First-principles data

## tetragonal lanthanum manganese ruthenium silicide (LaMnRuSi2) [I-4m2], (100) slab, 4.1 Å film
WC results
density of states within about 0.2 eV of the Fermi level: 0.877 states/eV per atom
spin polarisation near the Fermi level: -10.26 %
largest spin moment on one atom: 3.452 μB